Calculated properties

Formula  Symmetry  System  Method  Remark  Result
the reaction C6H6* → cyclo[CCHCHCHCHCH]* + H* on Ni(111)  -  -  harmonic transition-state theory on rev-vdW-DF2  this method missed its lab check on barriers  log10 k_fwd (s⁻¹) at 200 °C 1.9; log10 k_fwd (s⁻¹) at 300 °C 4.0; log10 k_fwd (s⁻¹) at 400 °C 5.5; lg(k_rev/s⁻¹) at 300 °C, site-normalised, unit coverages 9.3; log10 of the reactive uptake coefficient per gas-surface collision at T = 300 °C 0.0
gaseous In(SH)2  -  name: bis(sulfanyl)indium  binary-encounter-Bethe (BEB) theory on Hartree-Fock orbitals with an ωB97M-V threshold  not checked against measurements  10 eV total electron ionisation (EI) cross-section 0.297 Å²; 12 eV total electron ionisation (EI) cross-section 1.32 Å²; 15 eV total electron ionisation (EI) cross-section 3.22 Å²; 20 eV total electron ionisation (EI) cross-section 6.20 Å²; 30 eV total electron ionisation (EI) cross-section 9.53 Å²; 50 eV total electron ionisation (EI) cross-section 11.9 Å²
cubic RhAl  Pm-3m, cubic  Cl in an interstitial position  PBEsol + defect scattering theory  not checked against measurements  residual resistivity increase per at.% of defects, dilute limit 20.4 μΩ cm per at.%
aqueous Ti–N bond cleavage by HF and H3O⁺ in the Ti(OH)3-NHTi(OH)3 cluster model of an oxidized titanium nitride surface  -  with 3 extra waters treated explicitly, 1 mol L⁻¹ preassembled etchant, metal first coordinates the incoming group  LC-ωPBE-D3(BJ)/SMD//B3LYP-D4  this method missed its lab check; includes the metal's uptake of water; the metal may hold too few waters; forms with a further bridge, which can be much lower, were left out  ΔG(separated reactants → reactant complex) at 25 °C -50.6 kJ mol⁻¹; relative Gibbs energy of TS1 (Ti-F formation, 25 °C, separated reactants taken as zero) -33.2 kJ mol⁻¹; free energy at 25 °C of the intermediate with the bond unbroken and a new non-aqua ligand on the metal centre, relative to the isolated reactants -85.9 kJ mol⁻¹; relative free energy of TS2 at 25 °C (Ti-N cleavage, separated reactants taken as zero) -58.5 kJ mol⁻¹; Gibbs energy ΔG of the post-reactive complex relative to the reactants at infinite separation (25 °C) -143.1 kJ mol⁻¹
low-density amorphous InGaZnO4 (5.24 g/cm³)  -  O atom (bonded to 1 Ga and 3 Zn; 3.22 Å from the defect) at an O vacancy (charge +2; the missing O was bonded to 1 Ga and 3 Zn; nearest metals Zn at 1.8 Å, Ga at 2.0 Å, Zn at 2.8 Å, Zn at 2.8 Å and In at 3.5 Å)  HSE06 on r²SCAN geometries  such values missed their lab check; a learned potential made the glass; includes a lasting rearrangement of the glass  electric quadrupole coupling constant C_Q of the O-17 nucleus 2.48 MHz
the gas-phase ion-pair formation e⁻ + CHI2 → CHI⁺ + I⁻ + e⁻  -  -  PBE0-D3(BJ)//ωB97X-D3(BJ)  not checked against measurements  thermochemical threshold at 0 K 8.26 eV
Ni_Al in CuAl2(001) (θ phase, Al termination, depth 2.3 Å)  -  -  r²SCAN+rVV10 on rescaled rev-vdW-DF2 geometries  the same calculation in rev-vdW-DF2 missed its lab check on pure metals  substitutional incorporation energy of Ni from its ferromagnetic elemental solid, with the displaced Al placed in solid Al -0.08 eV; segregation energy ΔE_seg referenced to a like site 4.7 Å beneath the surface (negative values favour this site) -0.10 eV
cubic Ge  Fd-3m, cubic  Sn dopant at an Ge lattice site, 1/2⟨110⟩{001} Lomer edge dislocation,, Burgers vector 1/2⟨110⟩, line along ⟨110⟩, glide plane (001), core structure: 5/7 ring, one defect per 16.1 Å of line  dielectric-dependent r²SCAN hybrid on r²SCAN geometries  the same calculation in r2SCAN missed its lab check in Si; an electronic state is unsure; the crystal between the cell's cores is strongly sheared  segregation energy to the dislocation for charge state 0, sign chosen so that positive means attraction 0.69 eV